PBEsol, fully quasi-harmonic predicts that Heusler Fe₂VAl has a mean linear thermal expansion coefficient at 300 K (full QHA, PBEsol) of 7.6 ×10⁻⁶ K⁻¹.